First-principles data

Formula  Symmetry  Method  Result  experiment
Mg2PdAu  P4/mmm  r2SCAN  average Bader volume of Mg 5.6 Å³; average Bader volume of Pd 26.2 Å³; average Bader volume of Au 28.9 Å³  -
Ca6IrSb2  P-62m  r2SCAN+rVV10  average Bader volume of Ca 16.2 Å³; average Bader volume of Ir 55.5 Å³; average Bader volume of Sb 53.3 Å³  -
Hf-Pd-Cu compound Hf3Pd2Cu  P4/mmm, #123  r2SCAN  g(E_F) 0.89 per eV per atom  -
Y6SnSe4  Cmcm  r2SCAN+rVV10  d_NN(Y–Se) 2.78 angstrom; d_NN(Y–Sn) 3.06 angstrom  -
lanthanum yttrium telluride (La4YTe5)  I4/m, #87  r2SCAN+rVV10  resistivity–mean free path product along the worst axis 17.5 ×10⁻¹⁶ Ω m²  -
zirconium iridium germanide (Zr6IrGe2)  P-62m, #189  r2SCAN  plasma frequency 3.11 eV; rms band velocity at the Fermi level 2.57 ×10⁵ m/s; resistivity–mean free path product (ρλ) 14.0 ×10⁻¹⁶ Ω m²; ω_p,min 2.34 eV; ω_p,max 4.24 eV; electrical resistivity times electron mean free path (ρ·λ) for transport along the best axis 8.01 ×10⁻¹⁶ Ω m²  -
rock-salt ThS  -  r2SCAN  bulk modulus B_0 124 GPa  bulk modulus = 145 GPa (static compression)
Rh-Ir-Ga-Al compound RhIrGaAl  P4mm, #99  r2SCAN  main component V_zz of the EFG tensor at Al 0.27 ×10²¹ V/m²; Al-site field-gradient asymmetry parameter 0.00; Al NQCC (absolute value) 0.961 MHz; highest ν_NQR(Al) 0.288 MHz  -
Cs2MoS4  Pnma  r2SCAN+rVV10  second-order elastic constant C11 29.7 GPa; second-order elastic constant C12 9.9 GPa; second-order elastic constant C13 10.5 GPa; second-order elastic constant C22 35.2 GPa; second-order elastic constant C23 9.9 GPa; second-order elastic constant C33 28.9 GPa  -
α-BaHf(PO4)2  -  r2SCAN  atomic volume 14.9 Å^3/atom  -
SrRuTaO6  P312  r2SCAN  m*_DOS (electrons) 9.4 mₑ; 300 K effective density of conduction-band states N_C 7.2e+20 per cm³; spacing of the two lowest conduction bands in the spin channel of the CBM 0.03 eV; hole eff. mass 9.4 mₑ; density of states effective mass of holes 9.5 mₑ; effective density of states in the valence band at 300 K 7.4e+20 per cm³  -
zinc antimonide (ZnSb)  P2_1/c, #14  r2SCAN+rVV10  main component V_zz of the EFG tensor at Zn 5.54 ×10²¹ V/m²; Zn-site field-gradient asymmetry parameter 0.57; Zn NQCC (absolute value) 16.3 MHz; highest ν_NQR(Zn) 4.64 MHz; main component V_zz of the EFG tensor at Sb 28.2 ×10²¹ V/m²; Sb-site field-gradient asymmetry parameter 0.58  -